Calculated properties

Compound & Symmetry & Case & Theory & Remark & Result \\
\hline
monoclinic Ta$_2$WMo$_2$Si$_3$ & C2/c & neutral W-on-Ta antisite defect (W$_{Ta}$), 32 atoms per supercell & r2SCAN & - & mean outward shift of the defect site's first shell of neighbours -0.009 Å; largest shift of a host atom 0.043 Å \\
trigonal Zn$_8$S$_5$Se$_2$Te & P3m1 & neutral Te-on-Zn antisite defect (Te$_{Zn}$) (site 5 of 8), 48 atoms per supercell & r2SCAN & - & mean outward shift of the defect site's first shell of neighbours 0.321 Å; largest shift of a host atom 0.370 Å \\
trigonal ZrMoCN & P3 & neutral Mo-on-Zr antisite defect (Mo$_{Zr}$) (3-fold site), 36 atoms per supercell & r2SCAN & - & mean outward shift of the defect site's first shell of neighbours -0.188 Å; largest shift of a host atom 0.188 Å \\
triclinic In$_3$Ga$_5$P$_2$As$_6$ & P1 & neutral As-on-P antisite defect (As$_{P}$) (site 1 of 2), 32 atoms per supercell & r2SCAN & - & mean outward shift of the defect site's first shell of neighbours 0.061 Å; largest shift of a host atom 0.065 Å \\
orthorhombic Sr$_2$CaWN$_4$ & Pmn2$_1$ & neutral Sr-on-Ca antisite defect (Sr$_{Ca}$), 32 atoms per supercell & HSE06 & - & mean outward shift of the defect site's first shell of neighbours 0.111 Å; largest shift of a host atom 0.149 Å \\
orthorhombic Mn$_2$Fe$_3$Ga$_3$ & Pmmm & neutral Fe vacancy (V$_{Fe}$) (site 1 of 3), 32 atoms per supercell & r2SCAN & - & mean outward shift of the defect site's first shell of neighbours -0.018 Å; largest shift of a host atom 0.046 Å \\
orthorhombic AuTlSb & Pna2$_1$ & neutral Tl-on-Sb antisite defect (Tl$_{Sb}$) (site 2 of 2), 24 atoms per supercell & r2SCAN & - & mean outward shift of the defect site's first shell of neighbours 0.105 Å; largest shift of a host atom 0.165 Å \\
monoclinic Ti$_{10}$PdSb$_5$ & C2 & neutral Sb vacancy (V$_{Sb}$) (next to 10 Ti), 32 atoms per supercell & r2SCAN & - & mean outward shift of the defect site's first shell of neighbours -0.114 Å; largest shift of a host atom 0.380 Å \\
monoclinic Sn$_2$GeSi$_{11}$ & Cm & neutral Si vacancy (V$_{Si}$) (site 7 of 11), 42 atoms per supercell & PBEsol & - & mean outward shift of the defect site's first shell of neighbours -0.458 Å; largest shift of a host atom 1.147 Å \\
monoclinic Sr$_3$Cr$_2$O$_8$ & C2 & neutral Sr vacancy (V$_{Sr}$) (8-fold site), 26 atoms per supercell & r2SCAN & doubtful: the cell, or its vacuum, may be too small for this result & mean outward shift of the defect site's first shell of neighbours 0.125 Å \\
orthorhombic La$_2$Cu$_3$Ga & Fmmm & neutral La-on-Cu antisite defect (La$_{Cu}$) (site 1 of 2), 36 atoms per supercell & r2SCAN & - & mean outward shift of the defect site's first shell of neighbours 0.244 Å; largest shift of a host atom 0.286 Å \\
triclinic InGa$_7$TeSe$_7$ & P1 & neutral Ga vacancy (V$_{Ga}$) (site 3 of 7), 32 atoms per supercell & rev-vdW-DF2 & - & mean outward shift of the defect site's first shell of neighbours -0.235 Å; largest shift of a host atom 1.427 Å \\
Hf3Ti2S2Se8 & P3m1 & neutral Ti vacancy (next to 6 Se), 45-atom cell & r2SCAN+D3(BJ) & - & mean outward shift of the defect site's first shell of neighbours -0.183 Å; largest shift of a host atom 0.741 Å \\
hexagonal La$_2$PtSe & P6$_3$/mmc & neutral Se vacancy (V$_{Se}$), 32 atoms per supercell & r2SCAN & - & mean outward shift of the defect site's first shell of neighbours 0.046 Å; largest shift of a host atom 0.046 Å \\
orthorhombic In$_3$Ga$_2$N$_5$ & Imm2 & neutral Ga-on-In antisite defect (Ga$_{In}$) (site 1 of 2), 30 atoms per supercell & r2SCAN & - & mean outward shift of the defect site's first shell of neighbours -0.161 Å; largest shift of a host atom 0.180 Å \\
orthorhombic BaCaMnTe$_3$ & Cmcm & neutral Mn-on-Te antisite defect (Mn$_{Te}$) (6-fold site), 36 atoms per supercell & HSE06 & not the ground state & mean outward shift of the defect site's first shell of neighbours 0.036 Å; largest shift of a host atom 0.165 Å \\
Ti2NbRu6Al3 & P-3m1 & neutral Al-on-Ti antisite, 36-atom cell & r2SCAN & - & mean outward shift of the defect site's first shell of neighbours -0.026 Å; largest shift of a host atom 0.039 Å \\
rhombohedral Ti$_4$NbCN$_4$ & R-3m & neutral Ti vacancy (V$_{Ti}$) (next to 6 N), 40 atoms per supercell & r2SCAN & - & mean outward shift of the defect site's first shell of neighbours 0.081 Å; largest shift of a host atom 0.146 Å \\
tetragonal TiTaWRu & P4mm & neutral Ti vacancy (V$_{Ti}$), 32 atoms per supercell & r2SCAN & - & mean outward shift of the defect site's first shell of neighbours -0.035 Å; largest shift of a host atom 0.101 Å \\
Ti10NiSnSb4 & C2 & neutral Ti vacancy (6-fold site), 32-atom cell & r2SCAN & - & mean outward shift of the defect site's first shell of neighbours -0.118 Å; largest shift of a host atom 0.188 Å \\
rhombohedral HgZn$_2$S$_3$ & R3 & neutral Hg vacancy (V$_{Hg}$) (site 2 of 2), 24 atoms per supercell & r2SCAN & - & mean outward shift of the defect site's first shell of neighbours -0.168 Å; largest shift of a host atom 0.256 Å \\
monoclinic InAl$_3$N$_3$P & Pm & neutral P vacancy (V$_{P}$), 32 atoms per supercell & r2SCAN & - & mean outward shift of the defect site's first shell of neighbours -0.034 Å; largest shift of a host atom 0.373 Å \\
GaF3 & R-3c & neutral F vacancy, 32-atom cell & r2SCAN & - & mean outward shift of the defect site's first shell of neighbours -0.038 Å; largest shift of a host atom 0.054 Å \\
orthorhombic Zn$_2$CdTe$_3$ & Cmc2$_1$ & neutral Cd-on-Zn antisite defect (Cd$_{Zn}$), 36 atoms per supercell & r2SCAN & - & mean outward shift of the defect site's first shell of neighbours 0.143 Å; largest shift of a host atom 0.147 Å \\
cubic Ir$_7$Cu & Fm-3m & neutral Ir-on-Cu antisite defect (Ir$_{Cu}$), 32 atoms per supercell & r2SCAN & - & mean outward shift of the defect site's first shell of neighbours -0.001 Å; largest shift of a host atom 0.002 Å \\
orthorhombic Nb$_4$Mn$_3$Fe & Pmmm & neutral Fe-on-Nb antisite defect (Fe$_{Nb}$) (next to 4 Fe and 4 Mn), 32 atoms per supercell & PBEsol & - & mean outward shift of the defect site's first shell of neighbours 0.003 Å; largest shift of a host atom 0.079 Å \\
Al4PAsSb2 & I-4 & neutral As vacancy, 40-atom cell & r2SCAN & - & mean outward shift of the defect site's first shell of neighbours -0.250 Å; largest shift of a host atom 0.387 Å \\
orthorhombic Ni$_2$InSn & Pmm2 & neutral Sn vacancy (V$_{Sn}$) (site 2 of 3), 24 atoms per supercell & r2SCAN & - & mean outward shift of the defect site's first shell of neighbours 0.044 Å; largest shift of a host atom 0.068 Å \\
Zn6STe5 & Pm & neutral Te vacancy (site 2 of 5), 24-atom cell & r2SCAN & - & mean outward shift of the defect site's first shell of neighbours -0.137 Å; largest shift of a host atom 1.299 Å \\
Sr2MgRhO6 & I4/m & neutral Sr vacancy, 30-atom cell & r2SCAN & not the ground state & mean outward shift of the defect site's first shell of neighbours 0.039 Å; largest shift of a host atom 0.278 Å \\
monoclinic CdZn$_5$O$_6$ & C2/m & neutral Zn vacancy (V$_{Zn}$) (site 3 of 3), 24 atoms per supercell & r2SCAN & - & mean outward shift of the defect site's first shell of neighbours 0.176 Å; largest shift of a host atom 0.196 Å \\
rhombohedral LaAuGa$_2$ & R-3m & neutral La vacancy (V$_{La}$), 32 atoms per supercell & r2SCAN & - & mean outward shift of the defect site's first shell of neighbours -0.051 Å; largest shift of a host atom 0.145 Å \\